Calculated properties

MnRh2In in P4/mmm, +2% equibiaxial strain in (001), other strain components zero
functional: HSE06
net moment: 1.23 μB/atom

Hg6TeS5 in P31m
functional: Stillinger-Weber (force field)
lowest optical phonon at the zone centre (negative if imaginary): 50.65 cm⁻¹

PbCd3S4 in Pm, (001) plane strained biaxially by +1.5%
functional: LAK
mean electron mass: 0.31 m_e

Rb2CuNiF6 in Fm-3m
functional: r2SCAN
density: 5.013 g/cm³
mean distance to the nearest neighbour: 2.187 Å
lattice constant a: 8.141 Å
mean distance from the Cu site to its 6 nearest neighbours: 2.063 Å